First-principles data

* elemental silicon (Si) [Fd-3m], shear plane (111), shear direction [11-2], remaining stresses zero: DFT-r2SCAN true shear stress (at 1.4% shear strain) 0.83 GPa, true shear stress (at 3.5% shear strain) 2.03 GPa, true shear stress (at 7% shear strain) 3.87 GPa, true shear stress (at 10.5% shear strain) 5.42 GPa, true shear stress (at 14% shear strain) 6.63 GPa, true shear stress (at 17.5% shear strain) 7.49 GPa
* AlN [P63mc], ordered alloy with Si on 1 of 8 N sites, wurtzite structure, neutral Al8N7Si cell of symmetry P3m1, in shear on (10-10) along [-12-10], other stresses relaxed: DFT-PBEsol true shear stress (at 1.4% shear strain) 0.41 GPa, true shear stress (at 3.5% shear strain) 1.23 GPa, true shear stress (at 7% shear strain) 3.10 GPa, true shear stress (at 10.5% shear strain) 5.12 GPa, true shear stress (at 14% shear strain) 7.14 GPa, true shear stress (at 17.5% shear strain) 8.77 GPa
* gallium mononitride (GaN) [P63mc], WZ, (10-10)[-12-10] shear loading, other σ_ij = 0: RPBE true shear stress (at 1.4% shear strain) 1.44 GPa, true shear stress (at 3.5% shear strain) 3.57 GPa, true shear stress (at 7% shear strain) 6.98 GPa, true shear stress (at 10.5% shear strain) 10.1 GPa, true shear stress (at 14% shear strain) 12.9 GPa, true shear stress (at 17.5% shear strain) 15.2 GPa
* indium monophosphide (InP) [F-43m], shear plane (111), shear direction [11-2], remaining stresses zero: RPBE true shear stress (at 21% shear strain) 3.50 GPa, true shear stress (at 24.5% shear strain) 3.80 GPa, true shear stress (at 28% shear strain) 4.04 GPa, true shear stress (at 31.5% shear strain) 4.24 GPa, true shear stress (at 35% shear strain) 4.38 GPa, true shear stress (at 38.5% shear strain) 4.41 GPa
* gallium monoarsenide (GaAs) [F-43m], shear plane (111), shear direction [-1-12], remaining stresses zero: DFT-r2SCAN true shear stress (at 1.4% shear strain) 0.56 GPa, true shear stress (at 3.5% shear strain) 1.43 GPa, true shear stress (at 7% shear strain) 2.98 GPa, true shear stress (at 10.5% shear strain) 4.62 GPa, true shear stress (at 14% shear strain) 6.26 GPa, true shear stress (at 17.5% shear strain) 7.82 GPa
* elemental iron (Fe) [Im-3m], shear plane (112), shear direction [-1-11], remaining stresses zero: DFT-r2SCAN (remark: functionals differ widely for this metal) true shear stress (at 18.9% shear strain) 4.50 GPa, true shear stress (at 21% shear strain) 4.41 GPa, true shear stress (at 24.5% shear strain) 3.87 GPa
* carbon (C) [Fd-3m], sheared along [11-2] on the (111) plane with hydrostatic pressure held at 8 GPa, remaining stresses relaxed, stress and strain referenced to the hydrostatically compressed crystal: DFT-PBEsol true shear stress (at 1.4% shear strain) 7.02 GPa, true shear stress (at 3.5% shear strain) 17.2 GPa, true shear stress (at 7% shear strain) 33.3 GPa, true shear stress (at 10.5% shear strain) 47.8 GPa, true shear stress (at 14% shear strain) 60.8 GPa, true shear stress (at 17.5% shear strain) 72.1 GPa